Calculated properties

monoclinic ErMoO4F (P21/c) was studied in r2SCAN (remark: 4f levels left out), where its calculated E_g^dir equals 4.27 eV.
Within HSE06, monoclinic ordered Hf0.5Ti0.5O2 (P2/c) is found to have a calculated E_g^dir of 5.09 eV, a calculated band gap in the presence of spin-orbit coupling of 4.81 eV and a calculated smallest direct gap including spin–orbit coupling (SOC) of 5.07 eV. When Hf0.5Ti0.5O2 (orthorhombic, Pbcn) is measured, the optical gap is 3.42 eV (nanostructure, nanocrystalline sputtered film, allowed indirect transition, optical transmission).
triclinic C11H16N2O2SiW (P-1) was studied in r²SCAN+rVV10, where its calculated E_g^dir equals 2.43 eV and its calculated band gap in the presence of spin-orbit coupling equals 2.40 eV.
Pr5Ta2O12 (C2/m) was studied in r2SCAN (remark: 4f levels left out), where its calculated E_g^dir equals 0.92 eV and its calculated band gap in the presence of spin-orbit coupling equals 0.86 eV.
K2ZnCl4 (Pna21) was studied in HSE06, where its calculated E_g^dir equals 5.96 eV and its calculated band gap in the presence of spin-orbit coupling equals 5.96 eV.
Within HSE06, orthorhombic Ho2ZnS4 (Pnma) (remark: 4f levels left out) is found to have a calculated E_g^dir of 3.33 eV.
Within HSE06, triclinic Ba4Ge2Te5Se3 (P1) is found to have a calculated E_g^dir of 1.46 eV, a calculated band gap in the presence of spin-orbit coupling of 1.31 eV and a calculated smallest direct gap including spin–orbit coupling (SOC) of 1.31 eV.
Within HSE06, C8H10Br2MnN4O2 (C2/c) is found to have a calculated E_g^dir of 2.75 eV.